According to r2SCAN, Zr2Na2As2O in #139 has a theoretical density of 4.53 g/cc, an energy relative to the most stable decomposition products of 87 meV atom⁻¹, a cohesive energy Ec of 4.61 eV/atom and a density of states at the Fermi level of 0.36 per eV per atom.